Calculated properties

Within DFT (PBEsol), a vacancy on O's site in monoclinic HfO2 (space group P21/c) (threefold O site, charge +2) (remark: a lower structure may have been missed; this charge state may not be the stable one) is found to have a d(vacancy–O) for the closest O of 2.16 Å, a radial distance r from the vacancy site to each of the 2 nearest Hf atoms of 2.27 Å, a radial distance r from the vacancy centre (3rd nearest Hf atom) of 2.29 Å, a vacancy–O distance (2nd nearest O atom) of 2.38 Å and a radial distance r from the vacancy centre (3rd nearest O atom) of 2.48 Å. The Ga vacancy in ZnInGaO4 (space group R3m) (ordered model, q = -3) was studied in DFT (PBEsol) (remark: its small supercell probably lowers the symmetry; a lower structure may have been missed; this charge state may not be the stable one), where its radial distance r from the vacancy site to each of the 3 nearest O atoms equals 2.06 Å, its distance from the vacancy site to the 4th closest O atom equals 2.08 Å and its distance from the vacancy site to the 5th closest O atom equals 2.69 Å.